A (11-20) slab of RbMgCrBr6 (thickness ~10 Å, I replacing the outermost Br atoms) was studied in DFT (r2SCAN), where its magnetic moment equals 0.3 Bohr magnetons per atom. Ti2VO6 (Pnnm) was studied in HSE12s, where its maximum atom-resolved spin moment equals 0.836 μB. In the lab, Co0.75Se (alloy, γ) shows a formation enthalpy of -54.5 kJ/mol, or -0.323 eV/atom (298.15 K, recalculated from 700 K with estimated heat capacity, electrochemical cell EMF). Within hybrid DFT (HSE06), Co3Se4 (C2/m) is found to have a formation enthalpy of -0.5 eV per atom. A Ga atom occupying a Cu lattice site (Ga(Cu)) in chalcopyrite CuBSe2 (I-42d) (substituted fraction x = 1/8) was studied in hybrid DFT (HSE06) (remark: doubtful), where its M_tot per cell equals 0.250 μB and its maximum atom-resolved spin moment equals 0.059 μB. The (100) surface of PbSnS2 (Pmmn) (8.2 Å film) was studied in vdW-DF-cx, where its ionisation energy equals 4.6 eV. Within HSE12, a (100) slab of KNa2VO4 (approximately 14 Å thick, indexed in the ordered unit cell, with Se on the outermost O sites) is found to have an electron affinity of 3.9 eV. Within TM, the (100) surface of Li2TlAsS4 (I-42m) (16.5 Å film) (remark: doubtful: it includes the strain energy of another functional's geometry) is found to have a γ_surf of 0.3 J/m². Within DFT (LDA), a neutral missing Al atom (v(Al)) in Zn7Al (Fm-3m) (Al-rich case, periodic cell with 32 atoms) (remark: doubtful: it includes the strain energy of another functional's geometry) is found to have a formation energy E_f of 0.8 eV. Within MS-B86bl, Sc4Ta2B3C (P1) is found to have a calculated VBM–CBM gap of 0.0 eV. Within MVS, VPd3(0001) (P63/mmc) (4.4-Å-thick slab) is found to have a magnetic moment of 0.5 Bohr magnetons per atom. In the lab, Fe3NiN (Pm-3m) shows a saturation moment per atom of 1.44 μB. Fe3NiN (Pm-3m) was studied in SCAN, where its magnetic moment equals 1.8 Bohr magnetons per atom. A neutral missing Se atom (v(Se)) in La2PtSe (P63/mmc) (32 atoms/cell) was studied in mTASK, where its N(E) within ~0.4 eV of E_F equals 0.593 states/eV per atom. SrPd2InSn(100) (P4/nmm) (7.0-Å-thick slab) was studied in DFT (PBEsol), where its γ_surf equals 0.9 J/m². NbPtNi4 (F-43m) was studied in DFT (r2SCAN), where its average volume per atom equals 12 Å³/atom. LaNiAgSi2 (P4/nmm) was studied in DFT (PBEsol), where its formation enthalpy equals -0.7 eV per atom. Zr3SnO8 (Immm) was studied in DFT (r2SCAN), where its formation enthalpy equals -3.3 eV per atom.